With r2SCAN, we obtain for Al5N6Sc (P-4m2) a lattice parameter along the a axis of 3.143 Å, a unit cell dimension c of 13.41 Å, a density ρ of 3.308 g/cm³, a mean nearest-neighbour (NN) spacing of 1.916 Å, a shortest Al nearest-neighbour distance of 1.901 Å and a first-shell Al bond distance (max.) of 1.905 Å.